asymmetric Σ3 (22-1)/(001) tilt boundary about [1-10] in rock-salt-structured HfN by DFT-r2SCAN (remark: not checked against measurements; a lower structure may exist) => work of separation W_sep to relaxed, clean crystal surfaces 2.82 J/m2
Σ49 (853)[-111] symmetric tilt grain boundary in diamond-cubic Si by DFT-r2SCAN (remark: not checked against measurements; a lower structure may exist; may depend on the cell's size) => work of separation W_sep to relaxed, clean crystal surfaces 2.42 J/m2
Σ31 (7-32)[11-2] symmetric tilt grain boundary in bcc Nb by DFT-r2SCAN (remark: not checked against measurements) => work of separation W_sep to relaxed, clean crystal surfaces 3.99 J/m2, work of cohesion of the perfect crystal across the grain-boundary planes 5.03 J/m2
Σ19 (32-50) twin boundary in WC-type TaN by DFT-r2SCAN (remark: not checked against measurements; a lower structure may exist) => work of separation W_sep to relaxed, clean crystal surfaces 4.49 J/m2
the Σ39 (752)[-111] symmetric tilt grain boundary in bcc W by DFT-r2SCAN (remark: not checked against measurements) => work of separation W_sep to relaxed, clean crystal surfaces 4.85 J/m2, work of cohesion of the perfect crystal across the grain-boundary planes 7.58 J/m2
Σ17(334)[1-10] symmetric tilt grain boundary of fcc gold by DFT-r2SCAN (remark: not checked against measurements; a lower structure may exist; may depend on the cell's size) => work of separation W_sep to relaxed, clean crystal surfaces 1.57 J/m2
the (41-52) twin boundary in WC-type WC by DFT-r2SCAN (remark: not checked against measurements) => work of separation W_sep to relaxed, clean crystal surfaces 4.55 J/m2, work of cohesion of the perfect crystal across the grain-boundary planes 8.47 J/m2
(11-26) symmetric tilt boundary about the [1-100] axis in hexagonal close-packed Os by DFT-r2SCAN (remark: not checked against measurements) => work of separation W_sep to relaxed, clean crystal surfaces 5.66 J/m2, work of cohesion of the perfect crystal across the grain-boundary planes 8.07 J/m2
Σ13(320) symmetric tilt grain boundary about the [001] axis in fcc silver by DFT-r2SCAN (remark: not checked against measurements) => work of separation W_sep to relaxed, clean crystal surfaces 1.74 J/m2, work of cohesion of the perfect crystal across the grain-boundary planes 2.23 J/m2
(-112) twin boundary in m-ZrO2 by DFT-r2SCAN (remark: not checked against measurements; a lower structure may exist; may depend on the cell's size) => work of separation W_sep to relaxed, clean crystal surfaces 1.69 J/m2
Σ85 (920)[001] symmetric tilt grain boundary in fcc Al by DFT-r2SCAN (remark: not checked against measurements) => work of separation W_sep to relaxed, clean crystal surfaces 1.61 J/m2, work of cohesion of the perfect crystal across the grain-boundary planes 2.29 J/m2
(11-22)[1-100] symmetric tilt grain boundary in AlB2-type TiB2 by DFT-r2SCAN (remark: not checked against measurements) => work of separation W_sep to relaxed, clean crystal surfaces 4.51 J/m2, work of cohesion of the perfect crystal across the grain-boundary planes 6.86 J/m2
(-113) twin boundary in m-HfO2 by DFT-r2SCAN (remark: not checked against measurements; may depend on the cell's size) => work of separation W_sep to relaxed, clean crystal surfaces 2.79 J/m2